At the PET-OMAD-S (machine-learned potential) level, Pt5Cu2Ga (Pbam) (remark: without LO-TO splitting) shows a highest Γ-point phonon frequency of 214 cm⁻¹.

At the r2SCANh level, F substituting for Cl (next to 1 Au) in Cs2CuAuCl6 (I4/mmm) (1 in 18) shows a theoretical largest energy gap near the Fermi level of 2.350 eV and a theoretical gap between the highest occupied and lowest unoccupied levels of 0.734 eV.

At the r2SCAN level, La substituting for Y (8-fold site) in Y5Si3 (P63/mcm) (1 in 20) shows a DOS near EF (about ±0.4 eV) of 0.571 states/eV per atom.

At the r2SCAN+SOC level, TlLi2Cl3(010) (Immm) (5.1 Å thick film) shows an electron affinity (EA) of 2.69 eV.

At the HSE06 level, Ga4Ca(100) (I4/mmm) (6.5 Å thick film) shows a theoretical band gap Eg of 0.00 eV.

According to PBEsol, N on the O site (4-fold site) in MoScCa2O6 (C2/m) (x_N = 16.7%) has a DOS near EF (about ±0.4 eV) of 0.000 states/eV per atom, a total magnetization of the cell of 0.000 μ_B and a largest local magnetic moment (spin contribution) of 0.000 μ_B.

At the r2SCAN+D3(BJ)+SOC level, Mo6Ta5Zr (Immm) (remark: doubtful: it includes the strain energy of another functional's geometry) shows a formation energy from the elements of -0.14 eV/atom.

At the PBEsol level, the (001) surface of Fe5Al6 (Immm) (17.7 Å film) shows a workfunction of 4.63 eV.

According to r2SCAN, Ni5Si(010) (Cmmm) (15.3 Å thick film) (remark: doubtful) has a surface energy per unit area of 2.56 J/m².

According to r2SCAN, Co on the Ru site (next to 8 Al, 2 Ni and 4 Ru) in Al7Ni2Ru5 (P4/mmm) (x_Co = 20%) has a DOS near EF (about ±0.4 eV) of 0.523 states/eV per atom, a spin polarization around the Fermi energy of 4.52 %, a total magnetization of the cell of 0.450 μ_B and a largest local magnetic moment (spin contribution) of 0.751 μ_B.

At the PET-OMAD-S (machine-learned potential) level, CsMgI3 (cesium magnesium iodide) (P63/mmc) shows a volume of 39.6 A^3/atom.

At the HSE06 level, SnGe6Si (I-4) shows a theoretical band gap Eg of 0.69 eV.

At the r2SCAN level, the (11-20) surface of LiCl (lithium chloride) (P63/mmc) (10.6 Å thick film) shows an ionisation energy of 8.20 eV.

According to r2SCAN, a neutral missing Sn atom in Sn4Cu3CaO12 (Im-3) (40-atom simulation cell) has a mean outward relaxation of the nearest neighbours around the defect of 0.130 Å and a maximum host-atom displacement Δr_max of 0.958 Å.

At the WC level, monoclinic tungsten diphosphide shows a DOS near EF (about ±0.4 eV) of 0.322 states/eV per atom.

At the PBEsol level, Y substituting for Ba in Rb2BaO2 (C2/m) (1 in 7) shows an energy of substitution of -3.48 eV.

According to rVV10, L12 Rh3Sc has a DOS near EF (about ±0.2 eV) of 0.899 states/eV per atom and an average Fermi velocity of 4.072 10⁵ m/s.

At the HSE06 level, Cu4Au(110) (I4/m) (4.1 Å thick film) shows a workfunction of 4.14 eV.

According to r2SCAN, Cs2GeBr4ClI (I4mm) has an elastic Debye temperature θD of 121.7 K.

At the HSE06 level, the (010) surface of MgCdZn3Te5 (Cm) (8.8 Å film) shows an ionisation energy of 5.88 eV.

According to r2SCAN, Al5Ga2As4Sb3 (R3m) has an a of 4.165 Å and a c lattice constant of 71.39 Å.

At the LAK level, the (11-20) surface of SrGe2 (strontium digermanide) (R-3m) (8.2 Å thick film) shows an ionisation energy of 3.27 eV.

According to PET-OMat-S (machine-learned potential), TaHf2Si2(100) (P4/mbm) (10.2 Å thick film) has a surface energy per unit area of 2.50 J/m².

According to HISS, vanadium on the In site in InNb3 (Pm-3n) (x_V = 12.5%) has a DOS near EF (about ±0.4 eV) of 0.857 states/eV per atom.

At the SevenNet-0 (machine-learned potential) level, AgVTiZr3 (I4/mmm) shows a volume of 19.8 A^3/atom.

At the LDA level, Al3Co4SiGe4 (I-42m) (remark: doubtful: it includes the strain energy of another functional's geometry) shows a mixing energy relative to CoSiGe and CoAlGe in the P4/nmm structure of -2.582 meV atom⁻¹.

According to HISS, Zn substituting for In (site 2 of 4) in AuInSn (Cm) (1 in 12) has a DOS near EF (about ±0.4 eV) of 0.302 states/eV per atom.

At the r2SCAN+D3(BJ)-ATM level, the (101) surface of V8Au (I4/mmm) (11.6 Å film) shows a workfunction of 3.74 eV.

Measurements on bulk InPt3 (Cu3Au type, Pm-3m) find a band gap of 0 eV (a metal, no gap). At the LDA level, InPt3(0001) (P63/mmc) (6.9 Å thick film) shows a theoretical band gap Eg of 0.00 eV.

At the r2SCAN level, Ti on the Al site in delafossite copper aluminum oxide (R-3m) (1 out of 16) shows an a of 2.861 Å, a c lattice constant of 16.95 Å and a relative change in volume per atom of 1.192 %.

At the r2SCAN+D3(BJ) level, Au3Hf2 (P4/nmm) shows a formation energy from the elements of -0.61 eV/atom.

At the PBEsol level, the (001) surface of VP4 (C2/m) (4.9 Å film) shows a surface energy per unit area of 1.69 J/m².